## rhombohedral KTbS₂(101̄4) on tetragonal barium titanate (210)
r2SCAN+rVV10 results
interfacial work of separation: 1.40 J/m2
shortest film–substrate distance: 2.28 Å
interfacial dipole: -0.0174 eV

## C2/m As2Te3(201) on I-4 ZnIn2Te4(100)
r2SCAN+rVV10 results
interfacial work of separation: 0.276 J/m2
shortest film–substrate distance: 2.84 Å
interfacial dipole: -0.444 eV

## trirutile magnesium tantalate (100) on tetragonal tin dioxide (100)
r2SCAN+rVV10 results
interfacial work of separation: 3.12 J/m2
shortest film–substrate distance: 1.99 Å
interfacial dipole: -0.536 eV

## CsCl-type thorium monotelluride (110) on hexagonal hafnium(0001)
r2SCAN+rVV10 results
interfacial work of separation: 2.49 J/m2
shortest film–substrate distance: 2.87 Å
junction contact potential: -2.02 eV

## I41/amd NbBO4(110) on Pm-3m SrTiO3(100)
r2SCAN+rVV10 results
interfacial work of separation: 1.21 J/m2
shortest film–substrate distance: 1.92 Å
interfacial dipole: 1.79 eV

## monoclinic lanthanum niobate (110) on rhombohedral TiNb₃O₆(112̄0)
r2SCAN+rVV10 results
interfacial work of separation: 0.951 J/m2
shortest film–substrate distance: 2.15 Å
interfacial dipole: -1.38 eV

## P63/mmc Zr(0001) on P21/c LaTaO4(100)
r2SCAN+rVV10 results
remark: this method failed a lab check: work of separation
interfacial work of separation: 1.96 J/m2

## orthorhombic vanadium monoboride (001) on orthorhombic BiTi₈O₇(010)
r2SCAN+rVV10 results
interfacial work of separation: 4.03 J/m2
shortest film–substrate distance: 2.08 Å
junction contact potential: 0.925 eV

## Pnma CaZrO3(010) on P-62m SrP(10-10), fit 2
r2SCAN+rVV10 results
interfacial work of separation: 1.27 J/m2
shortest film–substrate distance: 2.37 Å
interfacial dipole: 0.137 eV

## bcc lithium(111) on monoclinic molybdenum dioxide (010)
r2SCAN+rVV10 results
interfacial work of separation: 3.14 J/m2
shortest film–substrate distance: 1.80 Å
junction contact potential: -3.20 eV

## orthorhombic trinickel boride (001) on tetragonal zirconia(101)
r2SCAN+rVV10 results
remark: this method failed a lab check: work of separation
interfacial work of separation: 1.62 J/m2

## marcasite-type osmium diantimonide (010) on rhombohedral NaHoS₂(101̄4)
r2SCAN+rVV10 results
interfacial work of separation: 0.338 J/m2
shortest film–substrate distance: 3.21 Å
interfacial dipole: 0.314 eV

## orthorhombic aluminum tantalate (010) on trigonal silica(101̄1), fit 2
r2SCAN+rVV10 results
interfacial work of separation: 1.74 J/m2
shortest film–substrate distance: 1.64 Å
interfacial dipole: -1.26 eV

## A15 trichromium silicide (100) on bcc tungsten(100), fit 2
r2SCAN+rVV10 results
interfacial work of separation: 6.48 J/m2
shortest film–substrate distance: 2.54 Å
junction contact potential: -0.392 eV

## orthorhombic germanium difluoride (100) on rhombohedral alumina(112̄3), fit 2
r2SCAN+rVV10 results
interfacial work of separation: 1.92 J/m2
shortest film–substrate distance: 1.68 Å
interfacial dipole: 0.763 eV

## cubic rubidium bromide (100) on trigonal CaIr₂P₂(101̄0)
r2SCAN+rVV10 results
interfacial work of separation: 0.703 J/m2
shortest film–substrate distance: 2.57 Å
interfacial dipole: -1.11 eV

## L12 VRh₃(110) on monoclinic Lu₂WO₆(100), fit 2
r2SCAN+rVV10 results
remark: this method failed a lab check: work of separation
interfacial work of separation: 2.11 J/m2

## CsCl-type PrCd(100) on δ-NbN(100)
r2SCAN+rVV10 results
interfacial work of separation: 1.90 J/m2
shortest film–substrate distance: 2.50 Å
junction contact potential: -0.295 eV

## cubic vanadium nitride (100) on monoclinic molybdenum dioxide (100), fit 4
r2SCAN+rVV10 results
interfacial work of separation: 1.68 J/m2
shortest film–substrate distance: 1.97 Å
junction contact potential: -0.513 eV

## cubic germanium telluride (110) on tetragonal zirconia(100), fit 2
r2SCAN+rVV10 results
interfacial work of separation: 0.698 J/m2
shortest film–substrate distance: 1.89 Å
interfacial dipole: 1.48 eV

## titanium disilicide (010) (Cmcm) on rhombohedral Ga₇Te₁₀(011̄2)
r2SCAN+rVV10 results
remark: this method failed a lab check: work of separation
interfacial work of separation: 1.60 J/m2

## cubic barium oxide (100) on cubic zinc sulfide (100)
r2SCAN+rVV10 results
interfacial work of separation: 1.17 J/m2
shortest film–substrate distance: 1.94 Å
interfacial dipole: -2.76 eV

## Cmcm CrB(111) on I-42d CuAlS2(101)
r2SCAN+rVV10 results
remark: this method failed a lab check: work of separation
interfacial work of separation: 1.29 J/m2

## Pnnm PtGe2(110) on P21/m TaSe3(001)
r2SCAN+rVV10 results
interfacial work of separation: 0.671 J/m2
shortest film–substrate distance: 2.51 Å
junction contact potential: -1.05 eV

## cubic silicon(110) on monoclinic copper germanium sulfide (010)
r2SCAN+rVV10 results
interfacial work of separation: 2.37 J/m2
shortest film–substrate distance: 2.22 Å
interfacial dipole: -0.108 eV

## orthorhombic Ag₂BaSnS₄(010) on trigonal CaMg₂As₂(101̄1)
r2SCAN+rVV10 results
interfacial work of separation: 0.397 J/m2
shortest film–substrate distance: 2.51 Å
interfacial dipole: 0.275 eV

## fcc palladium(110) on orthorhombic Ru₂Si(001)
r2SCAN+rVV10 results
interfacial work of separation: 4.59 J/m2
shortest film–substrate distance: 2.46 Å
junction contact potential: 0.227 eV

## tetragonal AlInP₂(100) [zincblende (110)] on cubic beryllium sulfide (110)
r2SCAN+rVV10 results
interfacial work of separation: 0.301 J/m2
shortest film–substrate distance: 2.16 Å
interfacial dipole: 0.383 eV

## rhombohedral cadmium chloride (0001) on cubic ceria(111)
r2SCAN+rVV10 results
interfacial work of separation: 0.380 J/m2
shortest film–substrate distance: 3.27 Å
interfacial dipole: -0.458 eV

## cubic titanium nitride (100) on cubic cesium chloride (100), fit 2
r2SCAN+rVV10 results
remark: this method failed a lab check: work of separation
interfacial work of separation: 0.390 J/m2

## Pnma SrZrO3(010) on Pm-3m BaZrO3(100)
r2SCAN+rVV10 results
interfacial work of separation: 2.74 J/m2
shortest film–substrate distance: 2.07 Å
interfacial dipole: -1.27 eV

## bcc sodium(110) on monoclinic titanium monoxide (201), fit 3
r2SCAN+rVV10 results
interfacial work of separation: 1.02 J/m2
shortest film–substrate distance: 2.33 Å
junction contact potential: 0.109 eV